Calculated properties

RbBi2 in Fd-3m; r2SCAN+D3; lattice constant a 9.551 Å; vs experiment: a = 9.609 Å (C15)
BaTi4O9 in Pmmn; revPBE+D3; electronic permittivity 5.65